DFT results

| Crystal | Symmetry | Method | Result |
|---|---|---|---|
| AlGa2PdSc3Ge2 | No. 38 | DFT (r2SCAN) | density of states at the Fermi energy 0.37 per eV per atom |
| VMnS4 | No. 12 | r²SCAN+rVV10 | electric field gradient (EFG) V_zz at manganese nuclei 1.70 ×10²¹ V/m²; electric field gradient asymmetry η at the manganese nucleus 0.21; Mn quadrupolar coupling constant C_Q (absolute value) 13.6 MHz; highest zero-field quadrupole resonance frequency of the Mn nuclei 4.03 MHz; electric field gradient (EFG) V_zz at vanadium nuclei 4.06 ×10²¹ V/m²; electric field gradient asymmetry η at the vanadium nucleus 0.19 |